Computed values

LAK on r2SCAN geometries run on InGaZnO₄ in the amorphous state, H atom (neighbours Zn at 1.71 Å (which has 3 O), Zn at 1.76 Å (3 O); nearest O at 2.82 and 2.90 Å) at an O vacancy holding one H (charge 0; as H on metal; the missing O was bonded to 1 Ga and 2 Zn; nearest metals Ga at 1.9 Å, Zn at 1.9 Å, Zn at 2.2 Å, Zn at 3.4 Å and Ga at 3.8 Å) (remark: a learned potential made the glass; it may ionize in a larger cell; this form is never the stable one in HSE06) finished: net s spin on the atom (in its PAW sphere) = 0.026 electrons
HSE06 on r2SCAN geometries run on Ga-Zn-O in the amorphous phase (Ga:Zn at. ratio 5:1), Ga atom (neighbours O at 1.80, 1.82 and 1.86 Å; nearest metal Ga at 2.59 Å; 2.47 Å from the defect) at an O vacancy holding one H (charge 0; as H on metal; the missing O was bonded to 3 Ga; nearest metals Ga at 1.8 Å, Ga at 1.9 Å, Ga at 2.5 Å, Ga at 3.0 Å and Zn at 3.0 Å) (remark: a learned potential made the glass; this form is never the stable one in HSE06) finished: net s spin on the atom (in its PAW sphere) = 0.023 electrons, net p spin on the atom (in its PAW sphere) = 0.061 electrons, net d spin on the atom (in its PAW sphere) = 0.025 electrons
r²SCAN run on amorphous In-Ga-Zn oxide (In:Ga:Zn = 1:1:2), Zn atom (neighbours O at 1.87, 1.90 and 1.96 Å; nearest metal In at 2.80 Å; 2.21 Å from the defect) at an O vacancy with one H 3.1 Å away (charge 0; as H on metal; the missing O was bonded to 2 Ga and 1 Zn; the metals nearest to the vacant site are In at 1.9 Å, Zn at 2.2 Å, Ga at 2.7 Å, In at 3.0 Å and Ga at 3.1 Å) (remark: a learned potential made the glass; it may ionize in a larger cell; this form is never the stable one in HSE06) finished: net s spin on the atom (in its PAW sphere) = 0.012 electrons, net p spin on the atom (in its PAW sphere) = 0.017 electrons, net d spin on the atom (in its PAW sphere) = 0.013 electrons
LAK on r2SCAN geometries run on Ga-Zn-O in the amorphous phase (Ga:Zn at. ratio 2:1), Ga atom (neighbours O at 1.83, 1.85, 1.88 and 1.93 Å; nearest metal Zn at 2.92 Å; 3.78 Å from the defect) at an O vacancy (charge +1; the missing O was bonded to 3 Ga; nearest metals Ga at 1.6 Å, Ga at 2.1 Å, Ga at 2.2 Å, Ga at 3.1 Å and Zn at 3.3 Å) (remark: a learned potential made the glass; this form is never the stable one in HSE06) finished: net s spin on the atom (in its PAW sphere) = 0.002 electrons, net p spin on the atom (in its PAW sphere) = 0.004 electrons, net d spin on the atom (in its PAW sphere) = 0.001 electrons
HSE06 on r2SCAN geometries run on amorphous multicomponent oxide with In, Ga and Zn cations in a mole ratio of 5:1:6, In atom (neighbours O at 2.04, 2.05 and 2.31 Å; H at 2.13 Å; nearest metal Zn at 2.97 Å; 2.1 Å from the defect) with the most spin in its sphere at an O vacancy holding one H (charge 0; as H on metal; the missing O was bonded to 1 In, 1 Ga and 1 Zn; nearest metals Ga at 2.0 Å, In at 2.1 Å, Zn at 2.5 Å, Zn at 3.3 Å and Zn at 3.7 Å) (remark: a learned potential made the glass; it may ionize in a larger cell; this form is never the stable one in HSE06) finished: net s spin on the atom (in its PAW sphere) = 0.187 electrons, net p spin on the atom (in its PAW sphere) = 0.099 electrons, net d spin on the atom (in its PAW sphere) = -0.001 electrons
HSE06 on r2SCAN geometries run on In-Ga-O in the amorphous phase (In:Ga at. ratio 1:2), O atom (neighbours Ga at 1.80 Å (which has 3 O), Ga at 1.85 Å (4 O), In at 2.25 Å (5 O); 5.47 Å from the defect) at an O vacancy holding one H (charge 0; as H on metal; the missing O was bonded to 2 In and 2 Ga; nearest metals Ga at 1.7 Å, Ga at 2.3 Å, In at 2.4 Å, In at 2.6 Å and Ga at 3.6 Å) (remark: a learned potential made the glass; it may ionize in a larger cell; this form is never the stable one in HSE06) finished: net s spin on the atom (in its PAW sphere) = 0.016 electrons, net p spin on the atom (in its PAW sphere) = 0.083 electrons